Relaxed structures from a DFT study of an ordered monolayer of the carboxylic acid C7HF5O2 (R-COOH → RCOO* + H*, R = pentafluorophenyl, H* on a surface anion) on bare monoclinic HfO2(001)

They can include metastable forms, forms that only their symmetry keeps from distorting, and reference structures, such as a clean host or a free molecule. Many lattices were held, and may come from another functional. Learned potentials proposed many of the starting structures, and made any amorphous part.

A slab (14 C, 10 F, 2 H, 16 Hf and 36 O atoms), relaxed in rev-vdW-DF2 with the first 12 atoms held:
78
Lattice="10.179 0 0 0 5.1842 0 0 0 36" pbc="T T F"
O 4.043 3.686 1
O 9.132 3.686 1
O 1.29 1.035 1.263
O 6.38 1.035 1.263
Hf 2.806 4.949 1.895
Hf 7.896 4.949 1.895
Hf 0.106 2.399 2.099
Hf 5.196 2.399 2.099
O 1.55 3.67 2.667
O 6.64 3.67 2.667
O 3.633 1.3 2.998
O 8.723 1.3 2.998
O 3.935 3.966 3.577
O 9.025 3.966 3.577
O 0.867 1.607 4.003
O 5.957 1.607 4.003
Hf 2.474 2.813 4.466
Hf 7.563 2.813 4.465
Hf 4.748 0.223 4.828
Hf 9.837 0.223 4.828
O 1.248 4.186 5.287
O 6.337 4.187 5.287
O 3.181 1.307 5.744
O 8.271 1.307 5.744
O 3.605 3.852 6.164
O 8.694 3.852 6.164
O 0.431 0.964 6.688
O 5.521 0.965 6.688
Hf 2.073 4.962 7.11
Hf 7.163 4.962 7.11
Hf 4.31 2.378 7.469
Hf 9.399 2.378 7.469
O 0.862 3.544 7.925
O 5.951 3.545 7.925
O 2.764 1.321 8.373
O 7.853 1.321 8.373
O 3.191 3.962 8.804
O 8.281 3.961 8.805
O 0.001 1.586 9.325
O 5.091 1.587 9.324
Hf 1.645 2.741 9.751
Hf 6.735 2.741 9.752
Hf 3.97 0.164 10.136
Hf 9.06 0.163 10.137
O 0.49 4.185 10.593
O 5.58 4.185 10.593
H 1.457 0.22 10.898
H 6.546 0.219 10.898
O 2.153 0.957 10.855
O 7.243 0.957 10.855
O 3.139 3.347 11.347
O 8.229 3.347 11.348
O 4.369 1.529 11.938
O 9.458 1.528 11.938
C 3.903 2.678 12.163
C 8.993 2.678 12.164
F 2.356 4.815 13.375
F 7.449 4.818 13.375
C 4.243 3.335 13.458
C 9.332 3.333 13.46
F 1.093 1.962 13.798
F 6.188 1.971 13.793
C 3.476 4.387 13.988
C 8.568 4.388 13.989
C 0.25 2.916 14.236
C 5.342 2.921 14.233
C 3.789 5.003 15.195
C 8.88 5 15.198
C 0.557 3.5 15.462
C 5.65 3.508 15.457
F 3.011 0.807 15.678
F 8.102 0.806 15.68
C 4.88 4.564 15.937
C 9.969 4.558 15.941
F 1.625 3.083 16.172
F 6.721 3.094 16.165
F 0.095 5.142 17.109
F 5.186 5.151 17.103

A slab (14 C, 10 F, 2 H, 16 Hf and 36 O atoms), relaxed in rev-vdW-DF2 with the first 12 atoms held:
78
Lattice="10.179 0 0 0 5.1842 0 0 0 36" pbc="T T F"
O 4.043 3.686 1
O 9.132 3.686 1
O 1.29 1.035 1.263
O 6.38 1.035 1.263
Hf 2.806 4.949 1.895
Hf 7.896 4.949 1.895
Hf 0.106 2.399 2.099
Hf 5.196 2.399 2.099
O 1.55 3.67 2.667
O 6.64 3.67 2.667
O 3.633 1.3 2.998
O 8.723 1.3 2.998
O 3.935 3.973 3.591
O 9.033 3.964 3.558
O 0.862 1.622 4.015
O 5.947 1.61 4.015
Hf 7.57 2.808 4.446
Hf 2.481 2.81 4.476
Hf 4.735 0.233 4.849
Hf 9.846 0.209 4.82
O 1.285 4.212 5.258
O 6.334 4.195 5.26
O 8.284 1.313 5.724
O 3.161 1.307 5.784
O 8.697 3.857 6.114
O 3.625 3.835 6.21
O 0.427 0.907 6.712
O 5.494 0.942 6.728
Hf 7.131 4.92 7.076
Hf 2.1 4.959 7.122
Hf 9.417 2.379 7.403
Hf 4.297 2.375 7.56
O 0.938 3.478 7.811
O 5.969 3.497 7.909
O 7.862 1.259 8.327
O 2.821 1.196 8.482
O 8.317 3.91 8.726
O 3.256 3.863 8.937
O 10.086 1.797 9.297
O 5.196 1.583 9.427
Hf 6.881 2.638 9.729
Hf 1.456 2.942 9.818
Hf 9.067 0.19 9.971
Hf 3.911 0.233 10.139
O 0.761 4.693 10.279
O 5.769 4.239 10.569
O 7.7 1.276 10.942
O 2.704 1.718 10.981
H 6.292 4.823 11.171
O 8.564 3.829 11.443
O 0.253 2.583 11.777
H 2.928 2.086 11.859
O 3.187 4.21 11.905
C 9.313 3.021 12.135
O 4.604 0.652 12.356
C 3.822 4.923 12.77
C 8.812 2.604 13.48
F 0.098 0.69 13.562
F 7.203 4.392 13.638
F 2.231 2.752 13.897
C 9.366 1.496 14.15
C 7.808 3.305 14.17
C 3.58 4.72 14.223
C 2.754 3.693 14.713
F 4.899 1.452 14.836
C 4.098 0.424 15.184
C 8.973 1.136 15.434
C 7.405 2.954 15.455
F 9.532 0.061 16.038
C 7.987 1.864 16.095
C 2.44 3.571 16.062
F 6.466 3.686 16.094
C 3.799 0.312 16.538
F 1.637 2.569 16.483
C 2.963 4.475 16.984
F 7.596 1.512 17.329
F 4.302 1.201 17.417
F 2.667 4.362 18.284

A slab (14 C, 10 F, 2 H, 16 Hf and 36 O atoms), relaxed in rev-vdW-DF2 with the first 12 atoms held:
78
Lattice="-5.0895 5.1842 0 -5.0895 -5.1842 0 0 0 36" pbc="T T F"
O -6.136 -1.498 1
O -6.136 3.686 1
O -8.889 1.035 1.263
O -3.799 1.035 1.263
Hf -7.373 -0.235 1.895
Hf -2.283 -0.235 1.895
Hf -4.983 -2.785 2.099
Hf -4.983 2.399 2.099
O -8.629 -1.515 2.667
O -3.539 -1.515 2.667
O -6.546 1.299 2.998
O -1.456 1.299 2.998
O -6.237 -1.214 3.564
O -6.239 3.968 3.575
O -4.238 -3.557 4.028
O -4.238 1.627 4.023
Hf -7.693 -2.375 4.453
Hf -2.606 -2.374 4.467
Hf -5.433 0.218 4.833
Hf -0.337 0.211 4.835
O -8.898 -0.965 5.242
O -3.804 -0.955 5.239
O -1.918 1.295 5.746
O -7.012 1.298 5.765
O -6.559 -1.361 6.133
O -1.467 -1.357 6.169
O -4.694 -4.29 6.744
O -4.697 0.899 6.732
Hf -8.097 -0.247 7.088
Hf -2.999 -0.222 7.085
Hf -5.894 -2.826 7.466
Hf -5.876 2.356 7.507
O -4.179 -1.717 7.797
O -4.164 3.443 7.81
O -7.429 1.241 8.431
O -2.311 1.26 8.377
O -6.933 -1.262 8.759
O -1.874 -1.262 8.839
O -5.142 -3.458 9.428
O -5.102 1.665 9.398
Hf -3.503 -2.325 9.679
Hf -3.433 2.8 9.732
Hf -6.25 0.183 10.08
Hf -1.081 0.171 10.141
O -4.522 -0.837 10.433
O -4.545 4.264 10.369
H -3.543 0.431 10.942
O -2.86 1.17 10.935
O -7.69 1.477 10.972
O -7.181 -1.478 11.377
O -1.922 -1.234 11.791
H -7.555 1.741 11.904
O -0.679 0.508 12.341
O -6.049 0.106 12.395
C -6.727 -0.96 12.469
C -1.34 -0.522 12.689
F -4.039 2.741 13.137
F -2.864 -2.803 13.733
C -6.991 -1.581 13.788
C -1.423 -0.911 14.127
C -3.08 2.895 14.069
C -2.155 -2.022 14.582
F -4.879 -0.832 14.628
F -5.038 -4.322 14.795
C -6.07 -1.425 14.836
C -0.722 -0.193 15.114
C -3.33 2.382 15.339
F -4.475 1.719 15.599
C -7.284 2.791 15.922
C -6.311 -1.921 16.114
F -7.951 1.688 16.309
C -7.494 -2.612 16.366
C -0.768 -0.535 16.463
C -6.598 3.543 16.872
F -5.394 -1.77 17.087
F -5.167 -5 17.37
F -2.655 2.075 17.588
F -6.62 3.182 18.162

A slab (14 C, 10 F, 2 H, 16 Hf and 36 O atoms), relaxed in rev-vdW-DF2 with the first 12 atoms held:
78
Lattice="-5.0895 5.1842 0 -5.0895 -5.1842 0 0 0 36" pbc="T T F"
O -6.136 -1.498 1
O -6.136 3.686 1
O -8.889 1.035 1.263
O -3.799 1.035 1.263
Hf -7.373 -0.235 1.895
Hf -2.283 -0.235 1.895
Hf -4.983 -2.785 2.099
Hf -4.983 2.399 2.099
O -8.629 -1.515 2.667
O -3.539 -1.515 2.667
O -6.546 1.299 2.998
O -1.456 1.299 2.998
O -6.242 -1.22 3.575
O -6.243 3.964 3.575
O -4.22 -3.581 4.001
O -4.22 1.604 4.001
Hf -7.702 -2.375 4.464
Hf -2.613 -2.375 4.464
Hf -5.429 0.22 4.828
Hf -0.339 0.219 4.828
O -8.93 -1.003 5.288
O -3.84 -1.003 5.288
O -6.995 1.303 5.743
O -1.905 1.303 5.743
O -6.572 -1.336 6.163
O -1.482 -1.336 6.163
O -4.654 -4.224 6.686
O -4.655 0.961 6.686
Hf -8.104 -0.229 7.11
Hf -3.015 -0.228 7.109
Hf -5.868 -2.812 7.468
Hf -5.868 2.373 7.468
O -4.226 -1.645 7.925
O -4.227 3.539 7.926
O -7.411 1.312 8.373
O -2.323 1.313 8.372
O -6.986 -1.232 8.804
O -1.896 -1.232 8.803
O -5.085 -3.607 9.32
O -5.085 1.577 9.322
Hf -3.443 -2.453 9.75
Hf -3.443 2.731 9.751
Hf -6.206 0.154 10.136
Hf -1.115 0.154 10.135
O -4.598 -1.01 10.594
O -4.598 4.175 10.594
H -8.72 0.208 10.898
H -3.629 0.209 10.898
O -8.023 0.945 10.854
O -2.933 0.945 10.854
O -7.041 -1.849 11.348
O -1.952 -1.849 11.346
O -5.808 -3.665 11.936
O -5.809 1.52 11.938
C -6.283 -2.521 12.167
C -6.285 2.665 12.167
F -7.866 -0.415 13.383
F -2.787 -0.417 13.377
C -5.968 -1.879 13.476
C -5.972 3.311 13.474
F -4.02 -3.237 13.823
F -4.012 1.97 13.819
C -6.754 -0.843 14.01
C -1.673 -0.839 14.005
C -4.879 -2.297 14.262
C -4.879 2.901 14.26
C -6.47 -0.25 15.236
C -1.391 -0.242 15.23
C -4.595 -1.728 15.501
C -4.6 3.473 15.498
F -7.271 0.717 15.727
F -2.196 0.724 15.718
C -5.385 -0.69 15.987
C -5.395 4.507 15.983
F -3.532 -2.143 16.219
F -3.535 3.063 16.219
F -5.107 -0.125 17.171
F -5.122 5.076 17.166

A slab (14 C, 10 F, 2 H, 24 Hf and 52 O atoms), relaxed in rev-vdW-DF2 with the first 18 atoms held:
102
Lattice="-10.179 5.1842 0 -5.0895 -5.1842 0 0 0 36" pbc="T T F"
O -11.226 -1.498 1
O -6.136 -1.498 1
O -11.226 3.686 1
O -13.978 1.035 1.263
O -8.889 1.035 1.263
O -3.799 1.035 1.263
Hf -12.462 -0.235 1.895
Hf -7.373 -0.235 1.895
Hf -2.283 -0.235 1.895
Hf -4.983 -2.785 2.099
Hf -10.072 2.399 2.099
Hf -4.983 2.399 2.099
O -8.629 -1.515 2.667
O -3.539 -1.515 2.667
O -8.629 3.67 2.667
O -6.546 -3.885 2.998
O -11.635 1.299 2.998
O -6.546 1.299 2.998
O -11.337 -1.215 3.559
O -6.241 -1.234 3.584
O -11.342 3.969 3.586
O -4.208 -3.614 3.989
O -9.301 1.599 3.966
O -4.198 1.571 3.989
Hf -7.705 2.81 4.448
Hf -7.7 -2.385 4.477
Hf -2.607 -2.405 4.469
Hf -5.437 -4.964 4.847
Hf -10.525 0.241 4.812
Hf -5.41 0.204 4.82
O -8.941 -0.999 5.267
O -8.972 4.138 5.341
O -3.887 -1.109 5.361
O -6.959 1.296 5.685
O -7.004 -3.908 5.759
O -12.095 1.289 5.752
O -11.669 -1.332 6.105
O -6.595 -1.364 6.191
O -1.479 -1.347 6.165
O -9.697 1.062 6.601
O -4.623 -4.154 6.699
O -4.62 0.969 6.654
Hf -3.044 -0.299 7.115
Hf -13.197 -0.247 7.11
Hf -8.097 -0.165 7.054
Hf -5.811 2.427 7.409
Hf -5.903 -2.839 7.539
Hf -10.918 2.413 7.54
O -9.334 -1.5 7.902
O -9.337 3.651 8.113
O -4.492 -1.405 8.168
O -7.369 1.361 8.251
O -7.486 -3.921 8.35
O -12.504 1.256 8.403
O -1.922 -1.354 8.749
O -11.961 -1.31 8.683
O -6.978 -1.245 8.888
O -10.002 1.498 9.225
O -4.986 1.68 9.299
O -5.132 -3.688 9.397
Hf -8.33 2.563 9.692
Hf -8.655 -2.145 9.815
Hf -3.402 -2.605 9.863
Hf -5.57 -0.11 9.889
Hf -11.315 0.158 10.045
Hf -1.683 0.357 10.102
O -3.65 -0.601 10.459
O -9.764 -0.87 10.772
O -7.169 1.098 10.779
O -7.603 -3.324 11.023
O -12.826 -1.034 10.973
O -12.274 1.642 10.985
O -10.793 4.306 11.386
O -9.549 2.464 11.622
H -7.472 0.835 11.671
O -4.543 -2.748 11.796
O -5.988 -1.019 11.752
H -13.3 -0.729 11.765
C -10.48 3.218 12.012
C -5.458 -2.051 12.31
F -2.367 -0.271 13.223
C -11.193 2.914 13.285
F -10.058 0.814 13.561
C -5.962 -2.436 13.659
F -4.467 -4.33 13.832
C -1.999 -1.423 13.826
F -7.579 -0.652 13.753
C -10.934 1.73 14.005
C -7.001 -1.736 14.303
C -5.445 -3.551 14.35
C -2.657 -1.712 15.018
C -11.591 1.423 15.195
C -7.493 -2.117 15.549
F -3.579 -0.854 15.51
C -5.921 -3.937 15.599
C -12.54 2.303 15.711
F -11.323 0.275 15.842
F -8.488 -1.421 16.128
F -5.405 -5.021 16.217
C -6.952 -3.221 16.203
F -13.178 2.017 16.857
F -7.422 -3.597 17.401

A slab (14 C, 10 F, 2 H, 24 Hf and 52 O atoms), relaxed in rev-vdW-DF2 with the first 18 atoms held:
102
Lattice="-10.179 5.1842 0 -5.0895 -5.1842 0 0 0 36" pbc="T T F"
O -11.226 -1.498 1
O -6.136 -1.498 1
O -11.226 3.686 1
O -13.978 1.035 1.263
O -8.889 1.035 1.263
O -3.799 1.035 1.263
Hf -12.462 -0.235 1.895
Hf -7.373 -0.235 1.895
Hf -2.283 -0.235 1.895
Hf -4.983 -2.785 2.099
Hf -10.072 2.399 2.099
Hf -4.983 2.399 2.099
O -8.629 -1.515 2.667
O -3.539 -1.515 2.667
O -8.629 3.67 2.667
O -6.546 -3.885 2.998
O -11.635 1.299 2.998
O -6.546 1.299 2.998
O -11.337 -1.211 3.56
O -6.243 -1.224 3.589
O -11.337 3.961 3.58
O -4.213 -3.606 3.994
O -9.299 1.598 3.966
O -4.219 1.599 4.013
Hf -7.701 2.809 4.447
Hf -7.702 -2.375 4.481
Hf -2.608 -2.398 4.464
Hf -5.439 -4.97 4.838
Hf -10.525 0.245 4.813
Hf -5.417 0.21 4.831
O -8.933 -0.98 5.268
O -3.858 -1.049 5.302
O -8.96 4.135 5.325
O -6.972 1.306 5.713
O -7.004 -3.9 5.751
O -12.1 1.288 5.755
O -11.653 -1.333 6.113
O -6.599 -1.361 6.203
O -1.484 -1.352 6.164
O -9.697 1.071 6.605
O -4.651 -4.217 6.686
O -4.665 0.924 6.713
Hf -3.058 -0.325 7.121
Hf -13.193 -0.244 7.097
Hf -8.09 -0.143 7.05
Hf -5.81 2.436 7.442
Hf -5.915 -2.884 7.512
Hf -10.942 2.413 7.538
O -9.297 -1.506 7.899
O -4.342 -1.658 7.974
O -9.342 3.652 8.094
O -7.356 1.338 8.33
O -7.535 -3.917 8.351
O -12.518 1.258 8.398
O -11.97 -1.293 8.689
O -1.902 -1.339 8.787
O -6.906 -1.234 8.949
O -10.017 1.509 9.212
O -5.178 -3.746 9.383
O -5.037 1.764 9.359
Hf -8.377 2.625 9.68
Hf -3.486 -2.574 9.819
Hf -8.668 -2.103 9.833
Hf -5.738 0.036 10.028
Hf -11.36 0.216 10.051
Hf -1.731 0.371 10.092
O -3.806 -0.567 10.34
O -9.79 -0.816 10.768
O -7.253 1.22 10.917
O -7.669 -3.323 11.039
O -12.901 -0.955 10.952
O -12.335 1.704 10.968
O -9.629 2.56 11.54
O -10.908 4.402 11.521
O -4.683 -2.718 11.717
H -13.399 -0.591 11.703
H -7.597 1.005 11.806
O -6.067 -0.936 11.878
C -10.498 3.305 12.062
C -5.585 -2.061 12.296
F -2.783 -0.84 13.21
C -11.007 2.957 13.416
F -8.13 -1.253 13.459
C -6.149 -2.612 13.562
F -4.294 -4.122 13.881
C -2.028 -1.701 13.925
F -9.121 1.538 13.889
C -7.388 -2.187 14.079
C -5.492 -3.629 14.276
C -10.31 2.062 14.251
C -7.929 -2.729 15.242
C -2.517 -2.061 15.175
C -6.006 -4.16 15.454
C -10.787 1.694 15.506
F -3.688 -1.552 15.618
F -9.126 -2.309 15.694
C -7.231 -3.712 15.941
C -11.991 2.221 15.968
F -0.225 0.081 16.133
F -10.085 0.846 16.279
F -2.642 0.963 17.078
F -12.471 1.866 17.169

A slab (14 C, 10 F, 2 H, 24 Hf and 52 O atoms), relaxed in rev-vdW-DF2 with the first 18 atoms held:
102
Lattice="-10.179 5.1842 0 -5.0895 -5.1842 0 0 0 36" pbc="T T F"
O -11.226 -1.498 1
O -6.136 -1.498 1
O -11.226 3.686 1
O -13.978 1.035 1.263
O -8.889 1.035 1.263
O -3.799 1.035 1.263
Hf -12.462 -0.235 1.895
Hf -7.373 -0.235 1.895
Hf -2.283 -0.235 1.895
Hf -4.983 -2.785 2.099
Hf -10.072 2.399 2.099
Hf -4.983 2.399 2.099
O -8.629 -1.515 2.667
O -3.539 -1.515 2.667
O -8.629 3.67 2.667
O -6.546 -3.885 2.998
O -11.635 1.299 2.998
O -6.546 1.299 2.998
O -11.339 -1.207 3.57
O -6.242 -1.226 3.579
O -11.333 3.959 3.58
O -4.216 -3.603 4.002
O -9.31 1.608 3.982
O -4.217 1.605 4.005
Hf -7.704 -2.37 4.471
Hf -2.601 -2.405 4.468
Hf -7.705 2.815 4.455
Hf -5.43 -4.979 4.84
Hf -10.536 0.248 4.832
Hf -5.415 0.214 4.814
O -8.931 -0.972 5.26
O -3.84 -1.03 5.278
O -8.954 4.141 5.335
O -7.006 -3.901 5.748
O -6.971 1.306 5.703
O -12.114 1.285 5.764
O -11.66 -1.327 6.134
O -6.59 -1.359 6.182
O -1.472 -1.359 6.172
O -9.709 1.063 6.642
O -4.668 -4.237 6.703
O -4.657 0.927 6.687
Hf -8.081 -0.139 7.044
Hf -3.044 -0.305 7.09
Hf -13.199 -0.243 7.127
Hf -5.806 2.423 7.437
Hf -5.931 -2.877 7.482
Hf -10.897 2.44 7.586
O -4.295 -1.708 7.89
O -9.309 -1.485 7.883
O -9.316 3.64 8.11
O -7.545 -3.891 8.337
O -7.358 1.341 8.307
O -12.503 1.264 8.46
O -11.964 -1.303 8.73
O -1.892 -1.323 8.786
O -6.91 -1.206 8.925
O -10.038 1.543 9.327
O -5.003 1.761 9.305
O -5.21 -3.667 9.383
Hf -3.554 -2.472 9.703
Hf -8.641 -2.123 9.795
Hf -8.311 2.557 9.828
Hf -11.31 0.13 10.037
Hf -5.902 0.161 10.081
Hf -1.774 0.391 10.089
O -3.82 -0.52 10.268
O -9.768 -0.853 10.752
O -7.245 1.295 10.914
O -12.339 1.718 11.043
O -7.667 -3.304 11.051
O -12.773 -0.982 11.086
O -0.746 -0.693 11.526
O -4.494 -2.691 11.719
O -9.636 2.665 11.685
O -6.008 -1.024 11.85
H -12.86 1.534 11.851
H -12.973 -1.086 12.03
C -10.527 3.426 12.131
C -5.432 -2.066 12.303
F -2.675 -0.366 13.254
C -11.148 3.119 13.458
C -5.881 -2.6 13.622
F -7.765 -1.113 13.746
F -14.275 0.942 13.748
C -2.093 -1.367 13.948
F -9.586 1.351 13.923
C -5.209 -3.656 14.269
C -7.028 -2.099 14.271
C -10.654 2.081 14.278
C -2.683 -1.675 15.17
C -5.629 -4.166 15.492
C -7.467 -2.611 15.493
C -11.242 1.759 15.502
F -3.757 -0.978 15.6
C -12.347 2.478 15.953
C -6.763 -3.642 16.11
F -8.569 -2.112 16.078
F -15.127 0.009 16.08
F -10.746 0.759 16.25
F -12.92 2.177 17.127
F -2.085 1.044 17.285

A slab (14 C, 10 F, 2 H, 24 Hf and 52 O atoms), relaxed in rev-vdW-DF2 with the first 18 atoms held:
102
Lattice="-10.179 5.1842 0 -5.0895 -5.1842 0 0 0 36" pbc="T T F"
O -11.226 -1.498 1
O -6.136 -1.498 1
O -11.226 3.686 1
O -13.978 1.035 1.263
O -8.889 1.035 1.263
O -3.799 1.035 1.263
Hf -12.462 -0.235 1.895
Hf -7.373 -0.235 1.895
Hf -2.283 -0.235 1.895
Hf -4.983 -2.785 2.099
Hf -10.072 2.399 2.099
Hf -4.983 2.399 2.099
O -8.629 -1.515 2.667
O -3.539 -1.515 2.667
O -8.629 3.67 2.667
O -6.546 -3.885 2.998
O -11.635 1.299 2.998
O -6.546 1.299 2.998
O -11.326 -1.227 3.564
O -6.243 -1.215 3.588
O -11.338 3.977 3.577
O -4.243 -3.555 4.02
O -9.306 1.604 3.998
O -4.22 1.599 4.004
Hf -7.69 -2.394 4.47
Hf -2.624 -2.361 4.463
Hf -7.694 2.806 4.455
Hf -5.451 -4.949 4.84
Hf -10.516 0.215 4.812
Hf -5.417 0.216 4.841
O -8.908 4.232 5.225
O -8.927 -1.024 5.28
O -3.834 -0.99 5.296
O -12.088 1.304 5.732
O -6.99 1.293 5.744
O -7.016 -3.885 5.766
O -11.652 -1.351 6.147
O -6.558 -1.363 6.199
O -1.487 -1.334 6.15
O -4.69 -4.241 6.739
O -9.746 0.947 6.652
O -4.638 0.964 6.719
Hf -13.21 -0.238 7.057
Hf -8.102 -0.24 7.072
Hf -3.003 -0.238 7.149
Hf -10.976 2.364 7.42
Hf -5.848 2.379 7.483
Hf -5.849 -2.799 7.572
O -9.314 3.496 7.765
O -4.166 -1.695 7.928
O -9.364 -1.56 7.962
O -7.379 1.25 8.357
O -12.52 1.276 8.36
O -7.344 -3.963 8.46
O -12.104 -1.284 8.777
O -1.812 -1.309 8.825
O -7.021 -1.237 8.84
O -10.124 1.556 9.252
O -5.048 1.66 9.37
O -5.054 -3.489 9.529
Hf -8.596 2.788 9.664
Hf -3.313 -2.515 9.83
Hf -8.62 -2.256 9.84
Hf -11.309 0.174 9.979
Hf -6.378 0.335 10.068
Hf -1.082 0.14 10.15
O -4.562 -0.826 10.458
O -9.635 4.224 10.472
O -9.875 -1.013 10.711
H -3.967 -0.2 10.932
O -7.558 1.678 10.935
O -12.594 1.234 10.969
O -2.684 1.367 11.016
O -2.241 -1.363 11.409
O -7.234 -1.124 11.469
H -7.669 -3.496 11.964
F -5.471 0.852 12.311
C -1.735 -0.974 12.543
O -0.94 -0.001 12.514
C -7.363 -1.308 12.77
F -4.279 -2.298 12.893
O -7.64 -2.404 13.271
C -6.412 0.995 13.308
F -10.776 -1.942 13.529
C -7.233 -0.084 13.634
C -2.145 -1.654 13.792
C -3.397 -2.283 13.916
C -6.445 2.22 13.952
C -8.06 0.098 14.754
C -11.5 3.542 14.932
F -10.263 4.072 14.884
C -7.306 2.379 15.038
C -3.823 -2.85 15.114
F -5.047 -3.393 15.216
F -8.879 -0.875 15.188
C -8.101 1.309 15.446
F -7.354 3.549 15.694
C -11.91 2.982 16.139
C -2.984 -2.811 16.227
F -8.917 1.449 16.507
F -11.118 3.032 17.223
F -3.388 -3.343 17.389

A slab (7 C, 5 F, 1 H, 16 Hf and 34 O atoms), relaxed in rev-vdW-DF2 with the first 12 atoms held:
63
Lattice="5.0895 0 0 0 10.3684 0 0 0 36" pbc="T T F"
O 4.043 3.686 1
O 4.043 8.87 1
O 1.29 1.035 1.263
O 1.29 6.219 1.263
Hf 2.806 4.949 1.895
Hf 2.806 10.133 1.895
Hf 0.106 2.399 2.099
Hf 0.106 7.583 2.099
O 1.55 3.67 2.667
O 1.55 8.854 2.667
O 3.633 1.3 2.998
O 3.633 6.484 2.998
O 3.93 3.964 3.583
O 3.929 9.145 3.586
O 0.887 1.583 3.958
O 0.879 6.768 3.997
Hf 2.474 2.794 4.465
Hf 2.469 7.994 4.474
Hf 4.752 0.239 4.811
Hf 4.745 5.407 4.833
O 1.215 4.137 5.325
O 1.219 9.341 5.303
O 3.196 1.291 5.713
O 3.187 6.489 5.755
O 3.608 3.852 6.16
O 3.569 9.018 6.197
O 0.514 1.063 6.583
O 0.443 6.169 6.691
Hf 2.063 4.921 7.113
Hf 2.044 10.159 7.093
Hf 4.409 2.446 7.483
Hf 4.274 7.532 7.496
O 0.695 8.867 7.957
O 0.919 3.605 8.067
O 2.908 1.277 8.324
O 2.704 6.434 8.391
O 3.379 3.844 8.84
O 3.091 9.088 8.857
O 0.273 1.442 9.174
O 0.005 6.724 9.373
Hf 1.859 2.572 9.796
Hf 1.465 8.052 9.801
Hf 4.111 0.144 9.955
Hf 3.593 5.582 10.141
O 2.02 4.381 10.823
O 0.387 9.346 10.79
O 2.885 1.299 10.94
O 2.635 7.033 11.02
H 1.292 4.741 11.373
O 0.396 2.509 11.573
O 4.662 4.59 11.687
C 4.726 3.355 12.112
F 4.657 0.693 13.229
C 3.859 2.962 13.247
F 2.93 5.169 13.546
C 3.8 1.621 13.686
C 2.944 3.857 13.843
C 2.854 1.182 14.605
C 1.99 3.428 14.761
F 2.816 10.262 14.98
C 1.937 2.087 15.135
F 1.111 4.305 15.289
F 1.008 1.672 16.01

A slab (7 C, 5 F, 1 H, 16 Hf and 34 O atoms), relaxed in rev-vdW-DF2 with the first 12 atoms held:
63
Lattice="5.0895 0 0 0 10.3684 0 0 0 36" pbc="T T F"
O 4.043 3.686 1
O 4.043 8.87 1
O 1.29 1.035 1.263
O 1.29 6.219 1.263
Hf 2.806 4.949 1.895
Hf 2.806 10.133 1.895
Hf 0.106 2.399 2.099
Hf 0.106 7.583 2.099
O 1.55 3.67 2.667
O 1.55 8.854 2.667
O 3.633 1.3 2.998
O 3.633 6.484 2.998
O 3.935 3.966 3.565
O 3.929 9.144 3.586
O 0.881 1.587 3.968
O 0.877 6.771 3.999
Hf 2.483 2.797 4.457
Hf 2.469 7.992 4.475
Hf 4.756 0.231 4.812
Hf 4.745 5.401 4.833
O 1.218 4.144 5.312
O 1.228 9.346 5.298
O 3.192 1.279 5.715
O 3.168 6.478 5.774
O 3.61 3.838 6.111
O 3.569 9.004 6.198
O 0.507 1.042 6.604
O 0.429 6.173 6.688
Hf 2.077 4.939 7.096
Hf 2.061 10.163 7.089
Hf 4.404 2.435 7.463
Hf 4.25 7.51 7.515
O 0.688 8.856 7.936
O 0.876 3.644 8.037
O 2.882 1.304 8.323
O 2.688 6.438 8.461
O 3.321 3.898 8.672
O 3.06 9.119 8.859
O 0.202 1.529 9.251
O 5.088 6.729 9.356
Hf 1.393 8.092 9.747
Hf 1.835 2.727 9.784
Hf 4.012 0.231 9.971
Hf 3.654 5.38 10.123
O 0.301 9.346 10.747
O 2.716 1.318 10.938
O 5.019 3.631 10.888
O 2.304 4.284 10.97
O 2.654 7.074 11.064
C 0.118 4.271 12.005
H 2.514 6.951 12.023
O 4.714 5.434 12.11
F 5.087 1.461 12.638
C 0.859 3.635 13.123
C 0.865 2.248 13.315
F 1.832 5.733 13.743
C 1.751 4.393 13.897
C 1.742 1.627 14.197
F 1.728 0.292 14.35
C 2.647 3.793 14.772
C 2.647 2.404 14.916
F 3.533 4.536 15.465
F 3.523 1.819 15.752

A slab (7 C, 5 F, 1 H, 16 Hf and 34 O atoms), relaxed in rev-vdW-DF2 with the first 12 atoms held:
63
Lattice="5.0895 0 0 0 10.3684 0 0 0 36" pbc="T T F"
O 4.043 3.686 1
O 4.043 8.87 1
O 1.29 1.035 1.263
O 1.29 6.219 1.263
Hf 2.806 4.949 1.895
Hf 2.806 10.133 1.895
Hf 0.106 2.399 2.099
Hf 0.106 7.583 2.099
O 1.55 3.67 2.667
O 1.55 8.854 2.667
O 3.633 1.3 2.998
O 3.633 6.484 2.998
O 3.929 3.965 3.586
O 3.936 9.15 3.579
O 0.871 1.601 4
O 0.873 6.78 3.989
Hf 2.471 2.808 4.472
Hf 2.479 7.984 4.461
Hf 4.75 0.224 4.83
Hf 4.745 5.413 4.824
O 1.229 4.166 5.301
O 1.249 9.361 5.281
O 3.187 1.305 5.747
O 3.186 6.48 5.726
O 3.578 3.837 6.194
O 3.627 9.031 6.165
O 0.441 0.974 6.698
O 0.464 6.184 6.653
Hf 2.051 4.955 7.106
Hf 2.071 10.113 7.103
Hf 4.282 2.351 7.495
Hf 4.385 7.604 7.478
O 0.932 8.705 7.935
O 0.73 3.657 7.963
O 2.867 6.464 8.346
O 2.759 1.228 8.387
O 3.256 9.086 8.83
O 3.109 3.888 8.862
O 0.196 6.738 9.323
O 0.005 1.584 9.359
Hf 1.502 2.832 9.822
Hf 1.839 7.826 9.799
Hf 4.074 5.327 9.978
Hf 3.768 0.305 10.124
O 0.447 9.36 10.486
O 0.375 4.142 10.783
O 2.772 6.407 10.938
O 2.556 1.625 10.971
O 2.77 9.09 11.419
H 0.775 9.661 11.358
C 3.387 9.374 12.534
O 4.189 10.339 12.526
F 1.089 7.594 12.82
C 3.128 8.521 13.714
C 2.07 7.592 13.753
F 0.901 5.804 14.788
C 1.924 6.68 14.79
C 3.992 8.533 14.824
F 5.036 9.381 14.886
C 2.816 6.702 15.861
C 3.844 7.642 15.883
F 2.675 5.835 16.871
F 4.715 7.66 16.91
